Calculated properties

Compound, Space group, System, Method, Result
SnPSeS2, Pc, wavelength: 2090, "crystal optics for second-harmonic generation (r²SCAN+rVV10's bands, shifted to HSE06's gap)", walk-off angle along the optimal phase-matching direction at 2090 nm 1.8 degrees; Δn at 2090 nm 0.107; minimum phase-matchable second-harmonic wavelength λSH 795 nm
Zr2Ru2SbTe, P-4m2, -, r2SCAN, computed bandgap energy 0.00 eV
TiMoSn, "Pnma, no. 62", -, r2SCAN, ρ_calc 8.23 g/cm3; ΔE vs. competing phases 141 meV atom⁻¹; E_coh 4.61 eV/atom; density of states at the Fermi level 0.80 per eV per atom
Pt2Cu2Al, I4/mmm, -, r2SCAN, average volume per atom 13.3 Å³ per atom
CaAu₂Ge₂, "P4/nmm, no. 129", -, LDA, formation enthalpy -0.51 eV/atom
HfTaCAs, "P3̄m1, no. 164", -, PBEsol, electron-phonon resistivity at 300 K 15.2 μΩ-cm
GeSiCl, "P3̄m1, no. 164", -, r²SCAN+rVV10, effective hole mass mh* along the direction of largest mass 12.48 m₀; VB1–VB2 splitting at the VBM 0.00 eV; minimum CB to CB+1 separation ΔE_min around the CBM 0.35 eV; smallest separation ΔE_min to the next band for near-edge hole states 0.00 eV; mean conduction-band effective mass parallel to the layers 0.22 m₀
vacancy-ordered double perovskite Rb2SnBr6, Fm-3m, -, r2SCAN, average volume per atom 34.6 Å³ per atom
LiFeSe₂, "I4̄2d, no. 122", -, r²SCAN+rVV10, total magnetic moment per atom 0.00 Bohr magnetons per atom
SrGaH₅, "Pnma, no. 62", -, HSE06, computed bandgap energy 4.61 eV
Ga₂AsSeBr, "Pmn2₁, no. 31", -, rev-vdW-DF2, average volume per atom 26.3 Å³ per atom
NiSe₂, "P3̄m1, no. 164", -, HSE06, computed bandgap energy 0.00 eV